Calculations on m-HfO₂ (201) twin boundary with r²SCAN yield a nearest-neighbor Hf-Hf distance of 3.12 Å, a shortest Hf-O distance of 1.96 Å and a nearest-neighbor O-O distance of 2.47 Å.